Calculated properties

We ran DFT-LDA on Al2InBNP3 (Cm) (remark: doubtful: it includes the strain energy of another functional's geometry) and found that its energy of mixing from Al3BNP3 and In3BNP3 in the Cm structure is -57.00 meV/atom.